DFT results

A neutral Ti vacancy (V_Ti) (14-fold site) in pentatitanium trisilicide in I4/mcm (32-atom host supercell) was studied in HSE03, where its density of states within about 0.4 eV of the Fermi level equals 0.765 states/eV per atom. A neutral Nb vacancy (V_Nb) (3-fold site) in CNb6P2 in C2/m (27-atom host supercell) was studied in optB88-vdW, where its density of states within about 0.4 eV of the Fermi level equals 0.544 states/eV per atom. Within SOGGA11, a N substitutional on C (N_C) (site 6 of 6) in C6NbSi3Ta2 in P3m1 (site fraction 1/24) is found to have a density of states within about 0.4 eV of the Fermi level of 0.178 states/eV per atom. A Ta substitutional on Ti (Ta_Ti) in L12 Co3Ti (site fraction 1/8) was studied in OFR2, where its density of states within about 0.4 eV of the Fermi level equals 1.025 states/eV per atom, its spin polarisation near the Fermi level equals -64.05 %, its net spin moment of the cell equals 20.98 μB and its largest spin moment on one atom equals 1.147 μB. NTi3 in R-3c was studied in DFT-r2SCAN, where its density of states within about 0.4 eV of the Fermi level equals 0.724 states/eV per atom. Within DFT (LDA), MnAu6CdAg in Cm is found to have a density of states within about 0.4 eV of the Fermi level of 0.311 states/eV per atom, a spin polarisation near the Fermi level of -12.70 % and a largest spin moment on one atom of 4.024 μB. BaHf4S8 in R-3m was studied in v2-sregTM, where its density of states within about 0.4 eV of the Fermi level equals 0.345 states/eV per atom. Within HSE12s, Ca2Pd3Sb2 in C2/m is found to have a density of states within about 0.4 eV of the Fermi level of 0.317 states/eV per atom. A Si substitutional on Bi (Si_Bi) in Ba2Bi2In2P in C2/m (site fraction 1/8) was studied in DFT-HSE06, where its density of states within about 0.4 eV of the Fermi level equals 0.246 states/eV per atom. Within vdW-DF2, Co2CuNbTi in Pmc2_1 is found to have a density of states within about 0.4 eV of the Fermi level of 0.867 states/eV per atom. Within DFT-PBEsol, a Si substitutional on Nb (Si_Nb) (7-fold site) in Nb5Se4 in I4/m (site fraction 1/15) is found to have a density of states within about 0.4 eV of the Fermi level of 0.524 states/eV per atom. Cu substituting for Pt in Y4PtAl3 in Pmm2 (1 in 4) was studied in vdW-DF3-opt1, where its density of states within about 0.4 eV of the Fermi level equals 0.879 states/eV per atom.